Calculated properties

Formula & Space group & Method & Plasma frequency [eV] & Rms Fermi velocity [×10⁵ m/s] & Resistivity times mean free path [×10⁻¹⁶ Ω m²] & Lowest plasma frequency [eV] & Highest plasma frequency [eV] & Resistivity times mean free path along best axis [×10⁻¹⁶ Ω m²] \\
\hline
Li5MgAu6 & P2/m & r²SCAN & 7.16 & 11.0 & 11.2 & 6.97 & 7.40 & 10.6 \\
TiCo2 & P63/mmc & r²SCAN & 3.10 & 2.06 & 12.5 & 2.93 & 3.42 & 10.4 \\